Computed values

Q: What does DD-PBE0 on HSE06 geometries give for Sn on Hf's site next to W on Hf's site in monoclinic HfO2 (space group P21/c) (charge -1, spin 1/2, about C1 symmetry, nucleus: Hf with 7 O at 2.05 to 2.24 Å, 3.4 Å from the atom with the most spin) (remark: hardly checked against measurements for such a metal; this charge is never the stable one; may be spin-contaminated; the isotropic part lacks core polarization)?
A: The ¹⁷⁷Hf isotropic hyperfine parameter a_iso is 16.1 MHz and the dipolar ¹⁷⁷Hf hyperfine coupling constant T (A∥ = a_iso + 2T) is 0.50 MHz.

Q: What does r²SCAN on HSE06 geometries give for Ga on Hf's site next to Ga on Hf's site in HfZrO4 (space group Pc) (polar orthorhombic phase, Hf and Zr in alternate (001) planes, charge -1, spin 1/2, about C1 symmetry, nucleus: Hf with 7 O at 2.04 to 2.31 Å, 3.6 Å from the atom with the most spin) (remark: this charge is never the stable one; the isotropic part lacks core polarization)?
A: The ¹⁷⁷Hf isotropic hyperfine parameter a_iso is -9.15 MHz and the dipolar ¹⁷⁷Hf hyperfine coupling constant T (A∥ = a_iso + 2T) is 0.56 MHz.